wurtzite GaN, vacancy–manganese defect pair (VN–MnGa), charge +1, spin 2, about Cs symmetry, nucleus: Ga with 3 N at 1.93 to 1.95 Å, 3.26 Å from the atom with the most spin, mean of 2 alike | DD-PBE0 on HSE06 geometries (remark: the isotropic part lacks core polarization) | Fermi contact term for ⁶⁹Ga 15.3 MHz | ⁶⁹Ga anisotropic hyperfine parameter b (A∥ = a + 2b) 1.39 MHz